First-principles data

The reaction AsH3(g) → AsH2* + H* (dissociative adsorption; AsH2 goes to the Ga atom and H to the Ge atom) at the two atoms of one dimer (bare Ge and bare Ga) on bare germanium (001) wafer surface, 2×1 reconstructed (2.56 nm² cell) was studied in r2SCAN+rVV10 (remark: this method missed its lab check on barriers; a higher saddle may lie on the way), where its relative energy of the transition state (zero = separated reactants) equals 0.03 eV and its reverse activation energy equals 1.32 eV.

The reaction MoCl5 → MoCl4* + Cl* at a full inhibitor layer of aniline (bound by aniline + OH* → C6H6N* + H2O; 2.3 per nm²) on hydroxylated monoclinic ZrO2(-111), with 4.5 bridging OH per nm² (1.33 nm² cell) was studied in optB88-vdW//r2SCAN+rVV10 (remark: not checked against measurements; an unconfirmed saddle; other bonds change too), where its ΔETS (vs. separated reactants) equals -1.77 eV, its reaction barrier from the adsorbed state equals 0.08 eV and its shift of the transition-state energy by the inhibitor, inhibited less uninhibited surface, each at its best site equals 0.95 eV.

The reaction MoCl5 → MoCl4* + Cl* at a full inhibitor layer of tris(dimethylamino)(methyl)silane (bound by SiMe(NMe2)3 → SiC5H15N2* + C2H6N*; 1.3 per nm²) on pristine W(110) (1.48 nm² cell) was studied in rev-vdW-DF2//r2SCAN+rVV10 (remark: not checked against measurements; the inhibitors move aside, over an unknown barrier), where its ΔETS (vs. separated reactants) equals -2.66 eV, its reaction barrier from the adsorbed state equals 0.22 eV, its shift of the transition-state energy by the inhibitor, inhibited less uninhibited surface, each at its best site equals 3.47 eV and its E(adsorbed products) − E(separated reactants) equals -2.72 eV.

Within HSE06-D3(BJ)//r2SCAN+rVV10, the reaction RuO4 → RuO4* (in which the surface's Si-N bond parts) at a full inhibitor layer of 2,2,6,6-tetramethyl-3,5-heptanedione (enol) (bound by Hthd + NH2* → C11H19O2* + NH3; 1.7 per nm²), less one molecule per cell, on amorphous Si3N4, surface groups: 4.3 NH2/nm² + 4.3 NH/nm² (1.16 nm² cell) (remark: not checked against measurements; from a constrained structure, not a true saddle; its edge-sharing tetrahedra may be unusually reactive; one patch of a glass that a learned potential made; the reference layer relaxed to a lower form; the slab has a lower form) is found to have a ΔETS (vs. separated reactants) of 3.21 eV, a reaction barrier from the adsorbed state of 3.93 eV and a shift of the transition-state energy by the inhibitor, inhibited less uninhibited surface, each at its best site of 2.66 eV.

The reaction Ru(tmm)(CO)3 → Ru(tmm)(CO)2* + CO (Ru(tmm)(CO)3 = tricarbonyl(trimethylenemethane)ruthenium) at a full inhibitor layer of (dimethylamino)trimethylsilane (bound by SiMe3(NMe2) + H* → SiC3H9* + C2H7N; 2.5 per nm²) on a-HfO2 (6.7 OH/nm²) (1.19 nm² cell) was studied in r2SCAN+rVV10 (remark: not checked against measurements; a higher saddle may lie on the way; an unconfirmed saddle; one patch of a glass that a learned potential made), where its ΔETS (vs. separated reactants) equals 2.23 eV, its reaction barrier from the adsorbed state equals 2.95 eV and its shift of the transition-state energy by the inhibitor, inhibited less uninhibited surface, each at its best site equals 1.52 eV.

The reaction MoO2Cl2 → MoOCl2* + O* at a full inhibitor layer of pyrrole (bound by pyrrole → C4H4N* + ½ H2; 4.6 per nm²) on pristine Mo(110) (1.54 nm² cell) was studied in optB88-vdW//r2SCAN+rVV10 (remark: not checked against measurements; from a constrained structure, not a true saddle; the inhibitors move aside, over an unknown barrier; the top may be a constrained point on the way into the layer), where its ΔETS (vs. separated reactants) equals -0.42 eV and its shift of the transition-state energy by the inhibitor, inhibited less uninhibited surface, each at its best site equals 4.21 eV.

Within optB88-vdW//r2SCAN+rVV10, the reaction Ru(dmbd)(CO)3 → C9H9O3Ru* + H* (by C-H scission; Ru(dmbd)(CO)3 = tricarbonyl(2,3-dimethylbutadiene)ruthenium) at a full inhibitor layer of butylphosphonic acid (bound by BuPO3H2 → PC4H10O3* + ½ H2; 5.7 per nm²), less one molecule per cell, on pristine Ru(0001) (1.57 nm² cell) (remark: not checked against measurements; from a constrained structure, not a true saddle; the reference layer relaxed to a lower form) is found to have a ΔETS (vs. separated reactants) of 3.41 eV, a reaction barrier from the adsorbed state of 4.03 eV and a shift of the transition-state energy by the inhibitor, inhibited less uninhibited surface, each at its best site of 6.28 eV.

The reaction MoCl5 → MoCl4* + Cl* at a full inhibitor layer of 1-octanethiol (bound by OctSH + OH* → C8H17S* + H2O; 4.5 per nm²), less one molecule per cell, on a-Al2O3 (7.2 OH/nm²) (1.11 nm² cell) was studied in r2SCAN+rVV10 (remark: not checked against measurements; from a constrained structure, not a true saddle; one patch of a glass that a learned potential made; the slab has a lower form), where its ΔETS (vs. separated reactants) equals -0.06 eV, its reaction barrier from the adsorbed state equals 1.33 eV and its shift of the transition-state energy by the inhibitor, inhibited less uninhibited surface, each at its best site equals 1.70 eV.